With PBEsol ΔSCF on r2SCAN+rVV10 geometries, we obtain for an O atom (in C5MoO5; bonded to C; one of 5 alike) of reacted Mo(CO)6 (split into C5MoO5 (on Ni and Si) and CO (on Ni)) on clean NiSi(010) (Pnma setting, b the shortest axis) (0.89 nm⁻² coverage) (remark: not checked against measurements; the thin slab distorts; the surface is metastable, as it has a lower form; other products may be lower; a charge-transfer final state, so the main line may lie higher) a core-level O 1s binding-energy shift (relative to O bonded to C in gaseous hexacarbonylmolybdenum, after adding the adsorbate-free surface's work function) of -2.27 eV.
Calculations on the reaction Si-CH3 + HCl → Si-Cl + CH4 of one molecule with one Si-CH3 bond in organosilicate glass (SiCOH) with CH3/Si = 1/3 (Si30C10O55H30 model) (reactant complex at a single typical site: bond length 1.84 Å, Si under attack with 3 O and 1 C neighbors, departing C with 3 H and 1 Si neighbors at 107°, 113° and 114° to the bond) with r2SCAN+rVV10 (remark: the glass is a bond-switching model) yield a distance from the attacked Si to the leaving C of 1.84 Å, a distance from the attacked Si to the molecule's Cl of 6.10 Å, a distance from the molecule's Cl to the transferred H of 1.29 Å and a distance from the leaving C to the transferred H of 4.48 Å.
Calculations on the reaction SiHCl3(g) + H* → SiHCl2* + HCl(g) (exchange with a surface group; the two bonds swap partners) at a surface Ge atom on Ge(110):H (A = 1.36 nm² per surface cell) with transition-state theory on RPBE//r2SCAN+rVV10 (remark: not checked against measurements) yield a log10 of the rate of crossing the barrier in s⁻¹ (from the gas at 1 Torr, per free site, 300 °C) of -21.4, a log10 of the rate of crossing the barrier in s⁻¹ (from the gas at 1 Torr, per free site, 400 °C) of -17.9 and a log10 of the rate of crossing the barrier in s⁻¹ (from the gas at 1 Torr, per free site, 500 °C) of -15.2.
Calculations on substitutional defect Mg_Mo in an unsupported 2H-MoS2 sheet one monolayer thick with dielectric-dependent range-separated hybrid r2SCAN yield a highest stable charge of 1 e and a lowest stable charge of -2 e.
Calculations on an O atom (bonded to 3 Ga; 2.64 Å from the defect) at an O vacancy (charge +2; the missing O was bonded to 1 In and 2 Ga; nearest metals Ga at 1.8 Å, In at 2.3 Å, Ga at 2.7 Å, Ga at 2.8 Å and In at 3.2 Å) in indium gallium oxide (amorphous, 1 In per 1 Ga) with HSE06 on r2SCAN geometries (remark: such values missed their lab check; a learned potential made the glass; includes a lasting rearrangement of the glass) yield a quadrupole coupling C_Q of ¹⁷O of 5.82 MHz.
Calculations on an ordered monolayer of the aminosilane C6H17NSi (O-H* + R-SiMe2(NMe2) → O-SiMe2R* + HNMe2, R = ethyl) on hydroxylated α-Al2O3(0001), with 15.3 bridging OH per nm² with optB88-vdW on rev-vdW-DF2 geometries (remark: this kind of calculation missed its lab check) yield a packing density with the lowest energy per molecule (out of 2.04, 2.56 and 3.41) of 2.56 molecules/nm².
With ωB97X-D3(BJ), we obtain for gaseous O3 (name: ozone) a zero-point energy of 0.187 eV.
With LC-ωPBE-D3(BJ)/SMD//B3LYP-D4, we obtain for F⁻-induced Ge–Si bond scission in the SiGe model cluster Ge(SiH3)(OH)2-SiH3 in water (no further explicit waters, etchant at 1 mol/L, associative path) (remark: this method missed its lab check; with so few waters the separated reactants lie too high, so the etchant seems too reactive; ωB97M-V's barriers for Ge and SiGe are far above those from measured etch rates) a Gibbs energy barrier at 25 °C (largest rise from the reactants or any minimum reached first) of 86.3 kJ/mol and a log10 of the Eyring rate per bond in s⁻¹ (25 °C, 1 mol/L of etchant) of -2.3.
Calculations on an interstitial Zr atom in Si (silicon) (charge +1, spin 3/2, about Td symmetry, nucleus: Zr with 10 Si at 2.52 to 2.81 Å, part of the defect and with the most spin) with PBEsol on HSE06 geometries (remark: not checked against measurements) yield a quadrupole coupling eQVzz/h of ⁹¹Zr of 0.00 MHz.
With LAK on r2SCAN geometries, we obtain for an O atom (bonded to 2 In and 2 Zn; 3.78 Å from the defect) at interstitial H (charge -1; as a hydroxyl; nearest metals Zn at 2.5 Å, In at 2.7 Å, In at 2.9 Å, Zn at 3.0 Å and In at 3.4 Å) in a-InGaZnO4 at a low density of 5.24 g/cm³ (remark: such values missed their lab check; a learned potential made the glass; the structure isn't a minimum in HSE06; it may ionize in a larger cell; metals trap two of the electrons, and in HSE06 such forms are almost never as stable as charge +1; the sign means little, as η is near 1) a quadrupole coupling C_Q of ¹⁷O of -1.82 MHz.
Calculations on gaseous mmp⁺ (singlet, rearranged, cation of: 1-methoxy-2-methyl-2-propoxyl radical) with ωB97X-D3(BJ) yield a least positive Hirshfeld charge on one O atom of -0.13 e and a most positive Hirshfeld charge on one O atom of -0.04 e.
Calculations on dicobalt hexacarbonyl tert-butylacetylene adsorbed on a free sheet of graphene (molecular adsorption, coverage 0.77 nm⁻²) with r2SCAN+rVV10 yield a deformation energy of the surface of 0.01 eV, a deformation energy of the adsorbate of 0.01 eV, an interaction energy of the deformed adsorbate and surface of -0.75 eV and a nonlocal dispersion term of the adsorption energy of -0.59 eV.
Calculations on polar orthorhombic (Pca21) HfO2 with Al on 3.12% of the cation sites and Nb on 3.12% of the cation sites (stress-free, one quasi-random Hf30AlNbO64 cell) with HSE06 (remark: not checked against measurements) yield a calculated band gap (counting any defect levels) of 4.7 eV.
Calculations on K single atom on pristine 2D hexagonal bilayer SiO2, free-standing (in its adsorbed configuration) with r2SCAN+rVV10 (remark: this method missed its lab check) yield a distance from the sheet's mid-plane of 3.55 Å.
Calculations on the reaction iPrOH → C3H7O* + H* (by C-H scission, with the H going to the surface's N; iPrOH = isopropanol) on clean (100)-oriented TiN surface (A = 1.16 nm² per cell) with rev-vdW-DF2//r2SCAN+rVV10 (remark: r2SCAN+rVV10 missed its lab check on barriers; its electronic state is in doubt) yield an activation barrier (from the adsorbed state) of 1.28 eV and a transition-state energy (relative to the separated reactants) of 0.46 eV.
Calculations on a Ga atom (bonded to 5 O; 3.51 Å from the defect) at an O vacancy holding one H (charge -1; as H on metal; the missing O was bonded to 1 In and 3 Ga; nearest metals Ga at 1.5 Å, Ga at 2.1 Å, Ga at 2.1 Å, In at 2.3 Å and In at 3.5 Å) in indium gallium oxide (amorphous, 1 In per 5 Ga) with HSE06 on r2SCAN geometries (remark: such values missed their lab check; a learned potential made the glass; metals trap two of the electrons, and in HSE06 such forms are almost never as stable as charge +1) yield a quadrupole coupling C_Q of ⁷¹Ga of -25.3 MHz.
Calculations on B19 MoRh in Pmma (r2SCAN structure, axes b < a < c) with PBEsol + Boltzmann transport with a constant relaxation time (remark: the same calculation in r2SCAN missed its lab check on Hall coefficients for a constant mean free path; the lattice has imaginary phonons at 295 K in one or more functionals) yield an ordinary weak-field Hall coefficient at 295 K (negative if electron-like) (field along a) of 1.82 ×10⁻¹⁰ m³/C, an ordinary weak-field Hall coefficient at 295 K (negative if electron-like) (field along b) of 2.58 ×10⁻¹⁰ m³/C, an ordinary weak-field Hall coefficient at 295 K (negative if electron-like) (field along c) of 0.979 ×10⁻¹⁰ m³/C and an ordinary weak-field Hall coefficient at 295 K (negative if electron-like) (averaged over directions) of 1.79 ×10⁻¹⁰ m³/C.
With transition-state theory on optB88-vdW//r2SCAN+rVV10, we obtain for Hf(NO3)4 adsorbed on a full inhibitor layer of aniline (bound by aniline → C6H6N* + ½ H2; 2.0 per nm²), less one molecule per cell, on pristine W(110) (surface cell area 1.48 nm², p = 10 Pa) (remark: not checked against measurements; the adsorbed precursor is ionized, so this holds only at about one per cell; with estimated vibrations) a log10 of the equilibrium fractional coverage by the intact molecule, ignoring reactions (250 °C) of -4.8.
With ωB97M-V//ωB97X-D3(BJ), we obtain for the gas-phase dissociative ionization e⁻ + SiF2(OEt) → SiF2 + OEt⁺ (rearranged) + 2 e⁻ (remark: not checked against measurements) a thermochemical threshold energy at 0 K of 8.88 eV.
With PBEsol on r2SCAN geometries, we obtain for an Mo atom inserted into amorphous AlN (lowest-energy site per supercell, averaged over supercells) (remark: not checked against measurements; a learned potential made the glass) a transition level above valence band (+4/+3) of 0.21 eV, a transition level above valence band (+3/+2) of 0.49 eV and a transition level above valence band (+2/+1) of 1.00 eV.
Calculations on an O atom (bonded to 2 In and 2 Zn at 1.94 to 2.13 Å) in amorphous 1:1:2 indium-gallium-zinc oxide (non-defective cell, melt-quench realization 6) with HSE06 on r2SCAN geometries (remark: such values missed their lab check; a learned potential made the glass) yield a quadrupole coupling C_Q of ¹⁷O of 2.19 MHz.
Calculations on the gas-phase reaction Zr(OMe)4(C2H4) → Zr(OMe)4 + C2H4 with PBE0-D3(BJ) (remark: not checked against measurements; a ligand is only loosely held) yield a bond dissociation enthalpy at 298 K of 11.6 kJ/mol and a reaction entropy at 298 K and 1 bar of 106 J/(mol K).
Calculations on the gas-phase reaction e + Li(OH) → Li⁺ + OH + 2e with B2GP-PLYP-D3(BJ)//ωB97X-D3(BJ) (remark: not checked against measurements) yield a thermochemical threshold energy at 0 K of 9.79 eV.
Calculations on OH/m-HfO2(-111) (clean surface) (molecular adsorption, coverage 0.76 nm⁻²) with rev-vdW-DF2//r2SCAN+rVV10 (remark: not checked against measurements) yield an adsorption energy (negative if bound) of -1.98 eV.